Computed values

Task: estimate the r2SCAN meta-GGA result for Sc3Rh2Ir intermetallic [No. 164].
Answer: volume-normalised absorption cross-section of a small spherical particle in water over 400–700 nm 23 μm²/μm³ and volume-normalised absorption cross-section of a small spherical particle in water over 700–1350 nm 4.7 μm²/μm³

Task: estimate the r2SCAN meta-GGA result for Ti5VCo4 [P4/mmm].
Answer: volume-normalised absorption cross-section of a small spherical particle in water over 400–700 nm 8.7 μm²/μm³ and volume-normalised absorption cross-section of a small spherical particle in water over 700–1350 nm 5.3 μm²/μm³

Task: estimate the r²SCAN+rVV10 result for the titanium tantalum selenide TiTaSe4 [No. 10].
Answer: volume-normalised absorption cross-section of a small spherical particle in water over 400–700 nm 18 μm²/μm³ and volume-normalised absorption cross-section of a small spherical particle in water over 700–1350 nm 6.7 μm²/μm³

Q: What does r2SCAN meta-GGA give for Y2RhSn2 intermetallic [No. 12]?
A: The volume-normalised absorption cross-section of a small spherical particle in water over 400–700 nm is 16 μm²/μm³ and the volume-normalised absorption cross-section of a small spherical particle in water over 700–1350 nm is 6.5 μm²/μm³.